DFT results

crystal, symmetry, case, functional, remark, result
amorphous In-Zn mixed oxide with a molar In-to-Zn ratio of 5:1, -, "In atom (neighbours O at 2.13, 2.16, 2.21, 2.22, 2.25 and 2.29 Å; nearest metal Zn at 3.09 Å; 4.9 Å from the defect) at an O vacancy with one H 2.3 Å away (charge 0; as H on metal; the missing O was bonded to 3 In; the metals nearest to the vacant site are In at 1.9 Å, In at 2.1 Å, In at 2.2 Å, In at 2.9 Å and In at 3.3 Å)", r2SCAN meta-GGA, not checked against measurements; a learned potential made the glass; it may ionize in a larger cell; this method's Ga and In couplings were 30 to 70% too small in two measured radicals; the isotropic part lacks core polarization; this form is never the stable one in HSE06, isotropic ¹¹⁵In hyperfine coupling 94.7 MHz; principal ¹¹⁵In hyperfine value (smallest in size) 92.2 MHz; principal ¹¹⁵In hyperfine value (middle in size) 92.5 MHz; principal ¹¹⁵In hyperfine value (largest in size) 99.5 MHz
short-circuited Ru(0001)/Pca2_1-HfO2(111)/Ru(0001) heterostructure, -, "6 cation planes thick, hcp Ru strained to fit the film, abrupt single-domain model, polarization counted from cubic fluorite, polarized from bottom to top, with one O vacancy just under cation plane 3 from the bottom (by its place in the cubic fluorite), on a site that is fourfold in the bulk, one per 45 Å², neutral cell, planes counted from the interface that the polarization points away from", r2SCAN+rVV10, not checked against measurements, out-of-plane polar cation-anion offset in cation plane 1 0.15 Å; out-of-plane polar cation-anion offset in cation plane 2 0.17 Å; out-of-plane polar cation-anion offset in cation plane 3 0.20 Å; out-of-plane polar cation-anion offset in cation plane 4 0.18 Å; out-of-plane polar cation-anion offset in cation plane 5 0.18 Å; out-of-plane polar cation-anion offset in cation plane 6 0.23 Å
monoclinic HfO2, P2_1/c, "Sr(Hf)–W(Hf), charge -1, spin 1/2, about C1 symmetry, nucleus: Sr with 7 O at 2.28 to 2.46 Å, part of the defect, 3.32 Å from the atom with the most spin", HSE06 hybrid DFT, the isotropic part lacks core polarization, isotropic ⁸⁷Sr hyperfine coupling a -1.88 MHz; axial ⁸⁷Sr hyperfine coupling b (A∥ = a + 2b) -0.24 MHz
low-cristobalite SiO2(101) carrying 4.9 single (Q³) SiOH groups per 100 Å², -, "reaction O-Mg(C5H5)* + H2 → O-MgH* + CpH (co-reactant's ligand exchange; following O-H* + MgCp2 → O-Mg(C5H5)* + CpH; the grafted Mg is bonded to one O and one OH of the surface), calculated in a cell of 1.63 square nanometers", r2SCAN+rVV10, -, zero-point correction to the activation barrier (from the adsorbed state) 0.00 eV; zero-point correction to the transition-state energy (relative to the separated reactants) 0.08 eV; zero-point correction to the adsorption energy before reaction 0.08 eV; zero-point correction to the reaction energy (from the separated reactants to the separated products) 0.16 eV
InP, -, "P(In) defect, charge 0, C3v symmetry, local vibrational mode: the 4th highest of 6, mostly of atoms other than the defect's P, 2-fold degenerate, in a phonon gap", r2SCAN meta-GGA, -, "share of the mode's kinetic energy (on a P 2.26 Å from the defect's P, the highest in share of 3 such) 0.30; share of the mode's kinetic energy (on a P 2.26 Å from the defect's P, the 2nd highest in share of 3 such) 0.28; share of the mode's kinetic energy (on a P 2.26 Å from the defect's P, the 3rd highest in share of 3 such) 0.17; share of the mode's kinetic energy (on the defect's P) 0.05"
"Pca2₁ HfO2 with 6.25% Gd on cation sites, compensated by vacancies on 1.56% of O sites", -, "(001) film with εxx = εyy = -2% in the film plane, one Hf30Gd2O63 SQS supercell, all polar units switched together via the tetragonal phase", r2SCAN+rVV10, 4f levels left out, volume per cation site (at the transition state) 32.65 Å³; computed band gap (at the transition state) 4.22 eV
monoclinic ZrO2, P2_1/c, "Zn(Zr) defect, charge -1, spin 1/2, about C1 symmetry, nucleus: Zr with 7 O at 2.08 to 2.20 Å, 2.08 Å from the atom with the most spin", DD-PBE0 on HSE06 geometries, this charge is never the stable one; the isotropic part lacks core polarization, axial ⁹¹Zr hyperfine coupling b (A∥ = a + 2b) -0.42 MHz
pristine Ir(111) slab, -, "band of the C-C stretch of CH bonded to two C and Ru (mixed with the bend of CH bonded to two C and Ru; the lower in wavenumber of 2 such; 5 modes per cell) at the reacting site after the step Ru(EtCp)2 → C14H17Ru* + H* (Ru(EtCp)2 dissociates at a C-H bond of an ethyl's CH3), cell covering 1.0 square nanometres", r2SCAN+rVV10, such values missed their lab check in r2SCAN+rVV10; the product may have lower forms, harmonic wavenumber of the band's lowest mode 1349 cm-1; harmonic wavenumber of the band's highest mode 1410 cm-1
bixbyite In2O3, Ia-3, "Zn(In)–Zr(In), charge state 0, on the In site with 6 O neighbors at 2.18 Å and the In site with 6 O neighbors at 2.13–2.23 Å", r2SCAN meta-GGA, such values missed their lab check, "initial-state O 1s binding-energy shift from the perfect crystal (one atom 1.4 Å from the defect's centre, the lower in value of 2 sorts there) -0.21 eV; initial-state O 1s binding-energy shift from the perfect crystal (one atom 1.4 Å from the defect's centre, the higher in value of 2 sorts there) -0.10 eV; initial-state O 1s binding-energy shift from the perfect crystal (one atom 2.5 Å from the defect's centre) -0.23 eV; initial-state O 1s binding-energy shift from the perfect crystal (one atom 2.8 Å from the defect's centre, the lower in value of 2 sorts there) -0.26 eV; initial-state O 1s binding-energy shift from the perfect crystal (one atom 2.8 Å from the defect's centre, the higher in value of 2 sorts there) 0.09 eV; initial-state O 1s binding-energy shift from the perfect crystal (one atom 2.9 Å from the defect's centre) 0.02 eV"
pristine Ru(0001) slab, -, "band of the umbrella of CH3 bonded to N (one mode per cell) at the reacting site after the step NMe2* → MeN=CH2* + H* (earlier: NMe2 is adsorbed alone), cell covering 1.0 square nanometres", rev-vdW-DF2, such values missed their lab check in r2SCAN+rVV10; the product may have lower forms, harmonic wavenumber 1376 cm-1
alpha-GeTe, R3m, "interstitial Pt, in the growth that favours it most, with chemical potentials relative to the elements of -1.45 eV for Pt", r2SCAN+rVV10 with HSE06 band edges, a lower state may be missing; the defect may not keep this charge in a larger cell; not checked against measurements, formation energy with Fermi level at valence band top (charge +2) 2.25 eV; formation energy with Fermi level at valence band top (charge +1) 2.15 eV
"H-transfer step from adsorbed CH2CCH2 to the Co(0001) surface, CH2CCH2* → CH2CCH* + H*", -, -, r2SCAN+rVV10//rev-vdW-DF2, the same calculation in rev-vdW-DF2 missed its lab check; the program warned about an electronic state; the saddle is mainly another motion than the bond's breaking, activation barrier from the adsorbed reactant 0.19 eV